PbCdBr4 (space group I41/a), (110) surface / r2SCAN+rVV10 / surface energy: 0.25 J/m2